Calculated properties

PBE+D3(BJ) run on tetragonal ordered Mg0.5Hg0.5Br2 (P-4m2, tetragonal) finished: average high-frequency dielectric constant = 3.812, n_avg (long-wavelength limit, mean over directions) = 1.952, Δn (n_e − n_o) = -0.098